Calculated properties

amorphous SiO₂ with a surface OH density of 4.1 nm⁻², band of the O-H stretch of weakly hydrogen-bonded OH bonded to Si (one mode per cell) at the reacting site after the step O-H* + (O)2Hf(C5H5)(NMe2)* → (O)3Hf(C5H5)* + HNMe2 (earlier: HfCp(NMe2)3 binds at O-H and loses NMe2 as HNMe2, then the grafted group loses NMe2 as HNMe2 to another O-H), supercell cross-section 1.5 nm²; rev-vdW-DF2 (remark: such values missed their lab check in r2SCAN+rVV10; one small patch, and a learned potential made the glass; the product may have lower forms); harmonic wavenumber 3668 cm-1
GaAs(110), clean surface, band of the symmetric C-H stretch of CH3 bonded to N (2 modes per cell) at the reacting site after the step SiMe3(NMe2) → SiMe3* + NMe2*, supercell cross-section 1.4 nm²; rev-vdW-DF2 (remark: the product may have lower forms); harmonic wavenumber (intensity-weighted mean) 2835 cm-1
amorphous InGaZnO₄ with a surface OH density of 6.9 nm⁻², band of the O-H stretch of OH bonded to Ga (one mode per cell) at the reacting site before the step O-H* + O-Si(SiCl3)Cl2* → (O)2Si(SiCl3)Cl* + HCl (earlier: Si2Cl6 binds at O-H and loses Cl as HCl; SiCl3 = trichlorosilyl), supercell cross-section 1.2 nm²; r2SCAN+rVV10 (remark: such values missed their lab check in r2SCAN+rVV10; one small patch, and a learned potential made the glass); harmonic wavenumber 3793 cm-1; anharmonic wavenumber (Morse estimate) 3607 cm-1; harmonic wavenumber with D in place of H 2762 cm-1
m-HfO₂(-111) surface without adsorbates, band of the Hf-O stretch of O bonded to Hf and Mo (mixed with the Mo-Cl stretch of Cl bonded to Mo; one mode per cell) at the reacting site after the step MoCl5 → MoCl4* + Cl*, supercell cross-section 1.3 nm²; r2SCAN+rVV10 (remark: such values missed their lab check in r2SCAN+rVV10; the product may have lower forms); harmonic wavenumber 408 cm-1